First-principles data

| compound | space group | system | functional | theoretical Eg^dir [eV] |
|---|---|---|---|---|
| Li9BiSb2 | Immm | (001) surface, 20.8 Å film | LAK | 0.935 |